Relaxed structures from a DFT study of interstitial H near the interface of Si3N4 on the polar faces of GaN

They can include metastable forms and reference structures, such as a clean host or a free molecule. Learned potentials proposed many of the starting structures, and made any amorphous part.

A periodic cell (Ga150H43N292Si100, charge -1), relaxed in HSE06:
585
Lattice="11.0371 11.4701 0 -11.9201 11.4701 0 -0.2932 -0.2245 23.9293" pbc="T T T"
H -4.279 10.305 0.02
H 7.247 10.308 0.026
N -1.675 12.53 0.287
N 9.726 12.699 0.446
N 0.036 6.614 0.541
N -0.41 18.09 0.529
N -2.784 15.97 0.635
N -2.291 4.404 0.686
N 0.772 3.561 0.836
N 2.169 8.859 0.846
N -0.914 9.592 0.799
N -7.152 11.098 0.782
N 4.304 11.092 0.777
N 6.557 13.44 0.819
N -8.055 14.184 0.843
N 3.41 14.183 0.833
N 0.389 15.051 0.801
N -5.796 16.46 0.763
N 5.693 16.452 0.762
N 1.733 20.327 0.843
N -1.376 21.102 0.797
N 3.056 5.777 0.89
N -3.17 7.353 0.933
N -6.205 8.083 0.904
N 5.265 8.084 0.91
N -10.221 11.901 0.868
N 1.236 11.921 0.9
N -4.835 13.464 0.88
N 2.629 17.257 0.888
N -3.619 18.866 0.933
N -4.062 10.397 1.001
N 7.418 10.416 1.013
Ga -2.231 10.944 1.26
Ga 9.237 10.966 1.322
Ga -3.071 14.023 1.347
Ga 8.302 13.968 1.255
Ga -1.772 19.288 1.345
Ga 0.412 1.677 1.362
Ga -0.52 4.867 1.416
Ga 4.753 6.263 1.422
Ga 1.782 7.031 1.372
Ga -1.336 7.821 1.36
Ga 0.843 10.195 1.405
Ga -0.102 13.175 1.351
Ga -6.183 14.645 1.429
Ga 5.25 14.645 1.408
Ga -1.013 16.217 1.435
Ga 4.318 17.74 1.423
Ga 1.327 18.488 1.358
Ga 0.405 21.649 1.397
Ga 2.597 4.079 1.47
Ga -3.631 5.559 1.459
Ga -7.554 9.344 1.496
Ga 3.916 9.344 1.5
Ga 6.085 11.747 1.452
Ga -5.348 11.768 1.468
Ga -8.528 12.373 1.46
Ga 2.925 12.38 1.465
Ga 2.154 15.559 1.457
Ga -4.086 17.07 1.451
Ga -4.472 8.618 1.566
Ga 6.997 8.632 1.573
H -1.547 14.326 1.889
N 0.353 1.74 3.341
N -0.513 4.831 3.339
N -1.374 7.842 3.322
N -2.261 10.944 3.275
N 9.22 10.937 3.303
N 8.357 13.974 3.274
N -1.815 19.313 3.316
N 2.562 4 3.413
N -3.604 5.548 3.381
N 4.813 6.317 3.395
N 1.69 7.086 3.359
N -7.574 9.359 3.417
N 3.909 9.365 3.421
N 0.817 10.114 3.38
N -5.401 11.659 3.421
N 6.093 11.666 3.406
N -8.448 12.416 3.414
N 3.043 12.417 3.418
N -0.076 13.186 3.377
N -3.217 13.963 3.441
N -6.287 14.734 3.391
N 5.211 14.732 3.372
N 2.125 15.468 3.408
N -0.964 16.3 3.366
N -4.052 17.025 3.381
N 4.375 17.788 3.394
N 1.244 18.555 3.353
N 0.371 21.59 3.371
N -4.475 8.614 3.47
N 7.001 8.617 3.476
Ga 0.798 3.508 4
Ga -2.269 4.268 3.982
Ga 3.023 5.804 3.983
Ga -0.053 6.6 4.021
Ga -3.129 7.335 4.02
Ga 2.121 8.859 4.028
Ga -0.955 9.657 3.969
Ga -4.018 10.436 4.004
Ga 7.456 10.429 4.013
Ga -10.24 11.918 3.987
Ga 1.243 11.917 3.991
Ga -1.845 12.72 4.001
Ga 9.649 12.705 3.994
Ga -4.955 13.457 4.023
Ga 6.569 13.467 3.956
Ga -8.03 14.205 4.036
Ga 3.455 14.205 4.03
Ga 0.351 14.965 3.997
Ga -2.727 15.727 4.013
Ga -5.818 16.498 4.029
Ga 5.659 16.499 4.022
Ga 2.577 17.272 3.975
Ga -0.499 18.061 4.015
Ga -3.569 18.802 4.019
Ga 1.676 20.322 4.021
Ga -1.392 21.109 3.976
Ga -6.249 8.084 4.061
Ga 5.228 8.083 4.063
Ga -7.141 11.148 4.063
Ga 4.346 11.158 4.062
N -2.266 4.273 5.936
N -0.955 9.645 5.938
N 6.564 13.456 5.932
N 2.578 17.272 5.948
N -1.396 21.114 5.94
N -1.388 1.221 5.959
N 0.803 3.508 5.957
N 3.018 5.801 5.953
N -0.068 6.579 5.969
N -3.138 7.34 5.963
N -6.254 8.093 5.997
N 5.224 8.094 5.999
N 2.13 8.87 5.978
N -4.028 10.413 5.965
N 7.453 10.414 5.966
N -7.145 11.151 6.01
N 4.345 11.156 6.008
N -10.237 11.924 5.964
N 1.251 11.92 5.975
N -1.831 12.685 5.98
N -4.947 13.446 5.992
N -8.03 14.211 5.99
N 3.46 14.211 5.984
N 0.365 14.978 5.963
N -2.712 15.752 5.97
N -5.81 16.5 5.975
N 5.673 16.5 5.965
N -0.511 18.051 5.97
N -3.581 18.814 5.965
N 1.685 20.34 5.973
Ga 0.377 1.728 6.623
Ga -2.718 2.491 6.585
Ga 2.57 4.022 6.604
Ga -0.503 4.787 6.593
Ga -3.597 5.551 6.565
Ga 4.78 6.297 6.603
Ga 1.71 7.082 6.596
Ga -1.378 7.878 6.6
Ga -4.476 8.624 6.577
Ga 7.002 8.623 6.579
Ga -7.59 9.365 6.615
Ga 3.893 9.369 6.616
Ga -10.673 10.146 6.618
Ga 0.805 10.148 6.62
Ga -2.266 10.909 6.617
Ga 9.215 10.908 6.612
Ga -5.371 11.666 6.619
Ga 6.117 11.678 6.601
Ga -8.479 12.431 6.626
Ga 3.003 12.433 6.624
Ga -0.064 13.196 6.622
Ga -3.169 13.957 6.584
Ga -6.263 14.715 6.615
Ga 5.229 14.712 6.591
Ga 2.13 15.491 6.598
Ga -0.943 16.256 6.597
Ga -4.042 17.024 6.578
Ga 4.338 17.767 6.597
Ga 1.266 18.55 6.592
Ga -1.82 19.343 6.603
N -2.722 2.495 8.54
N -0.49 4.788 8.546
N -3.601 5.562 8.504
N -6.693 6.285 8.547
N 1.714 7.085 8.54
N -4.485 8.624 8.524
N 6.994 8.627 8.526
N -3.168 13.964 8.548
N 5.224 14.705 8.545
N -4.048 17.036 8.516
N 1.273 18.555 8.538
N 0.386 1.726 8.598
N 2.572 4.018 8.564
N 4.783 6.288 8.553
N -1.372 7.901 8.553
N -7.591 9.352 8.557
N 3.89 9.355 8.557
N -10.666 10.145 8.593
N 0.813 10.144 8.595
N -2.269 10.903 8.582
N 9.212 10.907 8.574
N -5.378 11.655 8.58
N 6.106 11.663 8.565
N -8.478 12.433 8.584
N 3.005 12.434 8.582
N -0.054 13.195 8.603
N -6.264 14.709 8.565
N 2.135 15.487 8.56
N -0.93 16.259 8.553
N -1.815 19.372 8.556
Ga -2.277 4.298 9.129
Ga -0.057 6.599 9.139
Ga -3.147 7.352 9.121
Ga -6.247 8.078 9.141
Ga 5.232 8.08 9.143
Ga -2.719 15.767 9.129
Ga -0.498 18.068 9.14
Ga -3.589 18.823 9.126
Ga -1.395 1.226 9.194
Ga 0.829 3.512 9.241
Ga -5.353 5.015 9.156
Ga 3.01 5.798 9.203
Ga -9.349 8.854 9.221
Ga 2.131 8.857 9.221
Ga -4.038 10.392 9.196
Ga 7.441 10.395 9.19
Ga -7.165 11.135 9.184
Ga 4.318 11.139 9.178
Ga -1.837 12.696 9.193
Ga -4.932 13.446 9.19
Ga 6.549 13.448 9.188
Ga -8.031 14.218 9.224
Ga 3.454 14.219 9.214
Ga 0.39 14.981 9.24
Ga -5.797 16.488 9.168
Ga 2.569 17.267 9.198
Ga -0.935 9.676 9.286
Ga -10.217 11.908 9.282
Ga 1.262 11.91 9.279
Ga -1.377 21.145 9.284
N -3.136 7.372 11.037
N -3.578 18.845 11.041
N -1.417 1.24 11.135
N -2.281 4.336 11.054
N -5.337 4.98 11.108
N -0.061 6.631 11.061
N -6.233 8.041 11.079
N 5.245 8.042 11.081
N -7.202 11.086 11.121
N 4.28 11.087 11.116
N -1.858 12.71 11.136
N -2.723 15.808 11.056
N -5.781 16.451 11.119
N 2.563 17.271 11.145
N -0.503 18.102 11.061
N 0.827 3.526 11.239
N 3.004 5.8 11.15
N -9.336 8.829 11.18
N 2.145 8.829 11.18
N -4.051 10.389 11.167
N 7.428 10.391 11.162
N -4.931 13.428 11.161
N 6.551 13.429 11.157
N -8.029 14.223 11.179
N 3.454 14.224 11.171
N 0.387 14.996 11.239
N -0.926 9.738 11.321
N -10.206 11.893 11.263
N 1.276 11.893 11.262
N -1.368 21.209 11.319
Ga -2.706 2.561 11.698
Ga -0.519 4.864 11.652
Ga -3.608 5.618 11.715
Ga -6.682 6.246 11.705
Ga 4.796 6.247 11.712
Ga -1.39 7.892 11.734
Ga -4.481 8.581 11.706
Ga 6.997 8.582 11.707
Ga -7.55 9.274 11.748
Ga 3.93 9.276 11.748
Ga -5.446 11.624 11.72
Ga 6.035 11.625 11.717
Ga -3.149 14.031 11.696
Ga -0.961 16.334 11.651
Ga -4.049 17.089 11.718
Ga -1.831 19.363 11.733
Ga 0.351 1.71 11.846
Ga 1.672 7.049 11.817
Ga -0.09 13.179 11.845
Ga -6.256 14.683 11.777
Ga 5.224 14.684 11.772
Ga 1.231 18.519 11.816
Ga 2.603 4.05 11.926
Ga -2.351 10.998 11.863
Ga 9.127 10.998 11.863
Ga -8.434 12.427 11.866
Ga 3.048 12.429 11.859
Ga 2.163 15.52 11.921
Ga -10.552 10.101 12.006
Ga 0.929 10.101 12.005
H 0.211 1.52 13.39
H 3.305 12.582 13.444
H -0.231 12.986 13.389
N -2.53 2.946 13.55
H -8.182 12.577 13.45
N -2.976 14.418 13.548
N -0.681 5.192 13.587
N -3.394 5.765 13.631
N -6.461 6.089 13.6
N 5.015 6.089 13.608
N -1.486 7.806 13.63
N -4.497 8.267 13.595
N 6.981 8.27 13.596
N -5.813 11.48 13.555
N 5.669 11.479 13.552
N -1.124 16.665 13.586
N -3.835 17.239 13.634
N -1.927 19.281 13.63
N 1.396 7.126 13.741
N -7.423 8.668 13.742
N 4.058 8.668 13.743
N 0.955 18.597 13.739
N 2.948 4.274 13.803
N 2.511 15.744 13.797
N -2.895 11.467 13.939
N 8.587 11.466 13.94
N -6.345 14.594 13.877
N 5.137 14.594 13.87
H -0.015 4.529 14.009
N -9.913 9.81 13.96
N 1.571 9.808 13.956
H -0.457 16.001 14.007
Si -2.321 4.567 14.078
H -7.215 9.601 14.125
H 4.264 9.602 14.127
H -5.375 14.848 14.094
H 6.107 14.847 14.087
Si -2.764 16.038 14.077
Si -3.081 7.406 14.151
Si -5.985 7.597 14.193
Si 5.495 7.598 14.196
Si -3.521 18.879 14.151
Si -0.222 6.829 14.265
Si -0.663 18.301 14.263
Si -7.369 16.108 14.364
Si 4.113 16.108 14.357
H 0.455 2.653 14.465
Si 2.383 8.331 14.481
H -2.154 10.973 14.486
H 9.326 10.972 14.488
H 0.022 14.122 14.457
Si 1.939 19.803 14.482
Si -4.517 11.179 14.624
Si 6.963 11.179 14.623
Si -6.31 12.804 14.589
Si 5.169 12.804 14.584
Si -3.077 13.184 14.711
Si 8.402 13.183 14.714
N 0.557 3.395 15.159
Si 0.905 10.592 15.25
N 0.12 14.865 15.151
Si 2.178 3.907 15.274
Si -10.577 10.595 15.255
N -4.655 12.843 15.289
N 6.823 12.843 15.286
Si 1.74 15.379 15.269
N -10.391 12.271 15.509
N 1.09 12.269 15.5
N -2.27 4.32 15.744
N -0.796 10.642 15.667
N -2.71 15.788 15.742
N -1.241 22.118 15.676
N -8.551 14.209 15.848
N 2.932 14.209 15.842
N -1.371 1.834 15.907
N -5.787 7.643 15.902
N 5.695 7.644 15.906
N -3.012 7.847 15.856
N -4.888 10.17 15.925
N 6.59 10.172 15.925
N -7.257 11.934 15.905
N 4.222 11.934 15.901
N -1.808 13.303 15.897
N -3.452 19.323 15.856
N -0.393 6.777 16.012
N -0.831 18.253 16.01
N -7.22 16.298 16.093
N 4.264 16.298 16.085
Si -0.861 3.457 16.173
N -8.674 8.039 16.169
N 2.806 8.035 16.169
Si -1.298 14.926 16.165
Si -0.091 0.804 16.281
Si -0.531 12.27 16.272
Si -8.893 12.646 16.282
Si 2.587 12.647 16.274
H -2.433 5.106 16.356
N 1.948 5.25 16.404
Si -4.442 8.582 16.436
Si 7.038 8.585 16.438
H -2.865 16.574 16.357
N 1.511 16.722 16.4
Si -1.673 7.576 16.896
Si -7.101 7.926 16.898
Si 4.378 7.925 16.9
N -10.187 10.024 16.893
N 1.293 10.022 16.889
Si -6.203 10.862 16.919
Si 5.275 10.864 16.918
Si -2.113 19.049 16.895
Si -7.389 14.807 16.987
Si 4.097 14.808 16.979
H -5.509 13.518 17.065
H 5.977 13.517 17.066
Si 3.442 5.391 17.207
Si 0.491 5.746 17.155
Si 3.006 16.861 17.201
Si 0.053 17.218 17.151
Si -0.36 10.194 17.289
Si -0.801 21.668 17.296
N -7.232 9.575 17.519
N 4.246 9.575 17.517
N -0.409 4.21 17.613
Si -8.966 9.16 17.598
Si 2.513 9.159 17.596
N -0.848 15.683 17.603
N -6.235 13.82 17.718
N 5.249 13.822 17.715
H -4.663 6.044 17.844
H -5.106 17.529 17.837
N -1.169 8.907 17.927
N -9.326 12.823 17.926
N 2.154 12.825 17.917
N -1.617 20.384 17.929
N -0.138 0.314 18.001
N -0.578 11.781 17.987
N -2.076 6.427 18.09
N 4.061 6.696 18.1
N -4.397 8.762 18.147
N 7.085 8.77 18.15
N -2.516 17.899 18.086
N 3.626 18.165 18.096
N 3.495 3.999 18.204
N -5.077 11.586 18.171
N 6.402 11.59 18.172
N 3.065 15.471 18.198
H -9.869 12.081 18.339
H 1.613 12.083 18.333
N 0.605 6.744 18.585
H -3.182 13.613 18.64
N 0.164 18.217 18.58
H 8.292 13.614 18.709
Si -3.545 5.99 18.8
Si -3.988 17.464 18.793
Si -4.11 10.356 18.873
Si 7.368 10.363 18.876
Si -9.241 14.194 18.944
Si 2.245 14.195 18.933
Si -1.861 15.359 19.036
N -1.82 2.208 19.12
Si -1.412 3.889 19.052
N -2.272 13.678 19.084
Si -6.02 12.743 19.151
Si 5.454 12.748 19.153
N -3.117 4.426 19.343
N -9.365 8.845 19.329
N 2.114 8.841 19.329
N -3.567 15.896 19.326
Si -1.106 0.684 19.42
Si -0.908 6.512 19.376
Si -1.553 12.159 19.401
Si -1.348 17.981 19.373
N -2.495 10.668 19.468
N 8.98 10.675 19.491
Si -1.367 9.297 19.628
Si -1.81 20.768 19.629
Si -4.976 8.12 19.714
Si 6.507 8.124 19.716
Si 4.279 6.274 19.821
Si 3.836 17.743 19.819
Si 1.605 7.262 19.935
Si 1.163 18.734 19.934
N 1.308 3.027 19.971
N -6.939 11.398 19.952
N 4.543 11.394 19.951
N 0.877 14.502 19.952
N -0.542 4.977 20.075
N 3.4 13.749 20.1
N -8.094 13.755 20.118
N -0.987 16.441 20.059
N -3.977 6.859 20.248
N -6.497 16.369 20.165
N 4.99 16.369 20.174
N -4.417 18.33 20.242
N 2.566 5.859 20.268
N -1.58 7.775 20.312
N -6.583 7.919 20.265
N 4.899 7.923 20.264
N -4.84 9.746 20.309
N 6.644 9.753 20.314
N 2.127 17.33 20.258
N -2.022 19.247 20.305
Si -4.364 4.046 20.441
N -5.519 13.947 20.359
N 5.967 13.947 20.363
Si -4.81 15.517 20.428
N -9.775 11.788 20.506
N 1.708 11.785 20.489
Si 1.131 4.656 20.613
N -0.022 9.889 20.576
Si -9.756 10.061 20.573
Si 1.723 10.061 20.568
Si 0.686 16.125 20.601
N -0.464 21.363 20.574
Si -6.694 9.734 20.799
Si 4.787 9.737 20.8
Si -8.141 12.195 20.804
Si 3.338 12.193 20.796
Si -7.02 14.831 20.757
Si 4.462 14.828 20.756
Si 0.694 13.068 21.032
N -0.481 0.934 21.14
Si 1.139 1.599 21.058
H -0.378 10.713 21.077
N -0.921 12.409 21.089
H -0.821 22.173 21.094
Si -2.784 7.379 21.468
N 0.696 7.358 21.546
H 0.151 8.218 21.496
Si -3.218 18.84 21.464
N 0.258 18.829 21.535
H -0.292 19.685 21.486
N -8.335 9.888 21.666
N 3.144 9.884 21.664
Si -4.214 10.102 21.906
Si 7.267 10.09 21.913
N -3.569 11.757 22.056
N -4.112 4.301 22.177
N 7.934 11.748 22.15
H -4.382 12.354 22.214
N -4.561 15.782 22.153
N 0.778 4.825 22.321
N -3.276 8.749 22.314
N 8.207 8.743 22.312
N 0.336 16.297 22.301
N -2.367 17.501 22.331
N -1.931 6.026 22.36
N -5.947 10.14 22.393
N 5.534 10.144 22.398
N -7.397 15.1 22.412
N 4.078 15.095 22.41
Si -1.665 1.254 22.509
N 1.686 2.299 22.541
N -1.351 3.03 22.527
H 7.131 12.293 22.478
N -7.835 12.406 22.476
N 3.639 12.403 22.469
Si -2.106 12.683 22.491
N 1.244 13.765 22.513
N -1.795 14.49 22.534
H -5.991 6.111 22.562
H 5.481 6.114 22.561
Si -0.165 6.229 22.645
Si -0.606 17.699 22.647
Si -2.505 4.395 22.84
Si -2.953 15.875 22.825
Si -6.128 16.19 22.941
Si 5.344 16.185 22.942
Si 0.388 3.348 23.045
Si -7.415 10.826 22.961
Si 4.056 10.825 22.957
Si 2.983 13.867 23.042
Si -0.056 14.817 23.027
Si -8.478 13.873 23.053
H -1.259 9.368 23.709
H -1.736 20.861 23.708
H -6.458 7.911 23.816
H 5.016 7.912 23.822
H 1.929 8.639 23.756
H 1.491 20.105 23.752
H -3.511 7.289 23.855
H -3.962 18.796 23.853
